Simulation summary

* Cd2Sn2P3As (C2): PBEsol formation energy -0.08 eV per atom
* Zr6IrSb2 (P31m), neutral Sb-on-Zr antisite (14-fold site), 27-atom cell, from the pure elements: HSE06 (remark: doubtful: it includes the strain energy of another functional's geometry) formation energy 0.82 eV
* YRhPt2 (P4/mmm), neutral Y-on-Pt antisite, 32-atom cell, from the pure elements: r²SCAN-L (remark: doubtful: it includes the strain energy of another functional's geometry) formation energy 0.25 eV
* BaZnTe2O7 (Ama2), I substituting for Te (6-fold site), 1 in 8: r²SCAN+D3(BJ) net spin moment of the cell 1 μB, largest spin moment on one atom 0.184 μB
* Ti4Ir2Co (R-3m): r2SCAN lattice constant a 4.305 Å, lattice constant c 20.82 Å
* molybdenum oxytrichloride (C2), P on the O site (P(O)), 1 out of 6: r2SCAN net spin moment of the cell 5 μB
* MgB2S4(101) surface (I4/m), 12.3 Å thick film: HSE06 computed band gap 3.38 eV
* ZnAlAsS(11-20) surface (R3m), 3.9 Å thick film: PBEsol ionization potential 5.93 eV
* Sc2MnCo3 (P-3m1): PBEsol volume 13.3 Å³ per atom
* Ir3PtGa4(110) surface (P4/mmm), 8.2 Å thick film: PBEsol surface energy 1.66 J/m²
* Au3Bi5Sb (P31m), neutral missing Bi atom (v(Bi)) (12-fold site), vs. pure elements, 27 atoms/cell: PBEsol formation energy 0.73 eV
* Cr2Ir2C (C2/m): PBEsol+DMFT computed band gap 0.00 eV
* SrCaCd2P3 (Cm): MGGAC computed band gap 1.19 eV
* CsRbInBr5 (Pmmm): PBEsol volume 38.9 Å³ per atom
* Cu2In2Sb(110) surface (C2/m), 10.5 Å thick film: PBEsol work function 4.36 eV
* potassium calcium chloride (Cmcm): HSE06 computed widest gap near the Fermi level 6.858 eV, computed gap between filled and empty levels 6.858 eV
* ScNi4As2(001) surface (P42/mnm), 9.3 Å thick film: r2SCAN density of states within about 0.2 eV of the Fermi level 0.805 states/eV per atom
* Fe2Co3Pt5 (P4/mmm): WC density of states within about 0.4 eV of the Fermi level 1.063 states/eV per atom, spin polarisation near the Fermi level -48.83 %, largest spin moment on one atom 2.814 μB
* MgZn5Ge3O12 (P1): SevenNet-l3i5 (machine-learned potential) bulk modulus 107 GPa
* Nb7Mo (I4/mmm), (100) surface, 11.5 Å film: HSE06 work function 4.65 eV
* LaYPd5Ga2 (P4/mmm), neutral interstitial Pd (Pd(i)), vs. pure elements, 36 atoms/cell: HSE06 (remark: doubtful: it includes the strain energy of another functional's geometry) formation energy 0.41 eV
* NaZn15O16 (I-43m): r2SCAN lattice constant a 9.138 Å
* Hf6GeAs2 (P-62m): PET-OMat-S (machine-learned potential) shear modulus (Hill average) 65.21 GPa, Young's modulus (Hill average) 168.3 GPa, elastic constant C11 219.7 GPa, elastic constant C12 91.37 GPa, elastic constant C13 100.5 GPa, elastic constant C33 183.6 GPa
* Rh12TiAl3 (Fmm2): PBEsol density of states within about 0.4 eV of the Fermi level 0.986 states/eV per atom, energy of mixing from Rh3Al and Rh3Ti in the Pmmn structure 2.988 meV/atom
* LiPoO2Br (P21/m): HISS computed smallest direct gap 4.964 eV
* TaNb3Ni4 (I4mm): PBEsol longitudinal speed of sound in a polycrystal 5.432 km/s, transverse speed of sound in a polycrystal 2.517 km/s, elastic Debye temperature 349.2 K
* Y3AuAl3Ge2 (P-62m), (10-10) surface, 18.1 Å film: r2SCAN density of states within about 0.2 eV of the Fermi level 0.422 states/eV per atom
* NiSnSb(010) surface (Pmn21), 10.9 Å thick film: r²SCAN+rVV10 surface energy 1.50 J/m²
* HfZr2Se3Te3 (Cm): SevenNet-l3i5 (machine-learned potential) (remark: doubtful: it includes the strain energy of another functional's geometry) formation energy -1.10 eV per atom
* PdPtSb2(10-10) surface (P-3m1), 7.1 Å thick film: v2-sregTM density of states within about 0.2 eV of the Fermi level 0.684 states/eV per atom
* CeNiSb2 (P4/nmm), (101) surface, 11.8 Å film: HSE06 computed band gap 0.00 eV
* Rb3CrH6(110) surface (Fm-3m), 12.3 Å thick film: PBEsol ionization potential 3.20 eV